DFT results

RbK2As (Fm-3m)
functional: HSE06
calculated smallest valence-to-conduction band separation at the same k-point: 1.33 eV

Ga$_{2}$SnCl$_{8}$ (C2/m)
functional: HSE06
calculated smallest valence-to-conduction band separation at the same k-point: 4.57 eV